Calculations on SrLaBiZrO6 [R3, No. 146] with r2SCANh yield an absorption edge at α = 10 μm⁻¹ of 5.122 eV, an optical reflectivity at a wavelength of 589 nm of 12.73 %, a RI at 589 nm of 2.110, an optical constant k at λ = 589 nm of 0.000, a RI at 193 nm of 2.967 and an optical constant k at λ = 193 nm of 0.916.
With LDA, we obtain for CuAlS2 [Fdd2, No. 43] an absorption edge at α = 10 μm⁻¹ of 2.954 eV, an optical reflectivity at a wavelength of 589 nm of 25.23 %, a RI at 589 nm of 3.014, an optical constant k at λ = 589 nm of 0.115, a RI at 193 nm of 2.918 and an optical constant k at λ = 193 nm of 2.026. Measurements on CuAlS2 (chalcopyrite, I-42d) find a refractive index of 2.4.
Calculations on MgBe7S5Se3 [P3m1, No. 156] with PBEsol yield an absorption edge at α = 10 μm⁻¹ of 4.558 eV, an optical reflectivity at a wavelength of 589 nm of 19.19 %, a RI at 589 nm of 2.559, an optical constant k at λ = 589 nm of 0.000, a RI at 193 nm of 3.401 and an optical constant k at λ = 193 nm of 2.539.
Calculations on PbTe [P6_3/mmc, No. 194] (+1% [0001] uniaxial strain) with TASK yield an absorption edge at α = 10 μm⁻¹ of 2.312 eV, an optical reflectivity at a wavelength of 589 nm of 42.76 %, a RI at 589 nm of 4.777, an optical constant k at λ = 589 nm of 0.085, a RI at 193 nm of 0.678 and an optical constant k at λ = 193 nm of 2.181. In experiments on unstrained PbTe (Fm-3m), the refractive index is 5.66 (at 10000 nm, 300 K).
With PBEsol, we obtain for Cd3GeO4 [P1, No. 1] (cell parameters taken from Hg3GeO4) an absorption edge at α = 10 μm⁻¹ of 2.068 eV, an optical reflectivity at a wavelength of 589 nm of 26.54 %, a RI at 589 nm of 3.016, an optical constant k at λ = 589 nm of 0.542, a RI at 193 nm of 1.583 and an optical constant k at λ = 193 nm of 0.806.
With rev-vdW-DF2, we obtain for InZnI3 [C2/m] an absorption edge at α = 10 μm⁻¹ of 2.900 eV, an optical reflectivity at a wavelength of 589 nm of 22.02 %, a RI at 589 nm of 2.768, an optical constant k at λ = 589 nm of 0.000, a RI at 193 nm of 1.697 and an optical constant k at λ = 193 nm of 1.376.
With HSE06, we obtain for As2TeO6 [Aea2] an absorption edge at α = 10 μm⁻¹ of 4.257 eV, an optical reflectivity at a wavelength of 589 nm of 12.90 %, a RI at 589 nm of 2.121, an optical constant k at λ = 589 nm of 0.014, a RI at 193 nm of 2.354 and an optical constant k at λ = 193 nm of 0.949.
Calculations on BeHg3S4 [P-43m] (at 1 GPa) with PBEsol yield an absorption edge at α = 10 μm⁻¹ of 2.092 eV, an optical reflectivity at a wavelength of 589 nm of 30.46 %, a RI at 589 nm of 3.390, an optical constant k at λ = 589 nm of 0.476, a RI at 193 nm of 2.156 and an optical constant k at λ = 193 nm of 1.564.
Calculations on SbOCl [P4/nmm, No. 129] with mTASK yield an absorption edge at α = 10 μm⁻¹ of 4.639 eV, an optical reflectivity at a wavelength of 589 nm of 15.87 %, a RI at 589 nm of 2.325, an optical constant k at λ = 589 nm of 0.000, a RI at 193 nm of 2.679 and an optical constant k at λ = 193 nm of 1.415.
Calculations on B7N2P5 [I-4m2, No. 119] with PBEsol yield an absorption edge at α = 10 μm⁻¹ of 3.573 eV, an optical reflectivity at a wavelength of 589 nm of 27.22 %, a RI at 589 nm of 3.177, a RI at 193 nm of 3.561 and an optical constant k at λ = 193 nm of 3.068.
With r²SCAN, we obtain for Ca2RhZnO6 [C2/m, No. 12] (at a pressure of 5 GPa) an absorption edge at α = 10 μm⁻¹ of 0.743 eV, an optical reflectivity at a wavelength of 589 nm of 21.67 %, a RI at 589 nm of 1.732, an optical constant k at λ = 589 nm of 1.175, a RI at 193 nm of 1.387 and an optical constant k at λ = 193 nm of 0.754.
With DD-PBE0, we obtain for BeCaO2 [I-42d, No. 122] an absorption edge at α = 10 μm⁻¹ of 8.333 eV, an optical reflectivity at a wavelength of 589 nm of 7.393 %, a RI at 589 nm of 1.747, an optical constant k at λ = 589 nm of 0.000, a RI at 193 nm of 1.947 and an optical constant k at λ = 193 nm of 0.000.